Computed values

formula  symmetry  case  theory  remark  result
LaMnC2  P41  -  PBE  -  calculated gap between filled and empty bands at the mesh's k-points, which can be wider than the band gap (0 if under 0.1 eV) 0.00 eV
MoW6  No. 69  -  PET-OMat-S (machine-learned potential)  -  bulk modulus 287 GPa
TaPbO3  No. 221  -  LDA  -  volume 13 Å³/atom
ZrTi2N3  P-3m1  at 2.5 GPa  PW91  -  density of states within about 0.2 eV of the Fermi level 0.356 states/eV per atom
AlNiLa2O6  No. 123  -  MACE-MPA-0 (machine-learned potential)  -  elastic constant C44 117.0 GPa
AlAgLi2  No. 225  using the Li2AgSn cell parameters  LDA  -  mean distance to the nearest neighbour 2.731 Å; mean distance from the Al site to its 8 nearest neighbours 2.731 Å
lithium osmate (LiOsO3)  No. 167  under biaxial strain of -1.5% in the (10-10) plane  PBE  -  volume 10 Å³/atom
SnGe2SiO8  No. 71  +4.5% strain applied along the [001] axis  HSE06@PBE  -  calculated band gap 3.7 eV
SnCd2Te3  I4/mmm  -  PET-OMAD-S (machine-learned potential)  -  energy of formation -0.3 eV/atom
Na3OCl  No. 221  using the Na3OBr cell parameters  HSE06@PBE  -  calculated band gap 3.4 eV
CdNi2Cl6  -  sheet  vdW-DF2  -  energy of formation -1.1 eV/atom
barium hexaboride (BaB6)  No. 221  -  CHGNet 0.3.0 (machine-learned potential)  without LO-TO splitting  top optical phonon 948 cm-1
In8Te2Se3S3  No. 156  +1.6% strain applied along the [1-100] axis  PBE+D3(BJ)  doubtful: the gap is so narrow that the bands may be crossed or inverted  calculated smallest direct gap 0.078 eV
InAuO  P4/mmm  -  PBEsol  -  lowest optical phonon at the zone centre (negative if imaginary) -49.07 cm⁻¹
VTa2C3  No. 139  -  revTPSS  -  volume 10 Å³/atom
TiHfBr5Cl3  No. 1  under biaxial strain of +1.5% in the (001) plane  PBE+D3(BJ)  doubtful  mean electron mass 3.76 m_e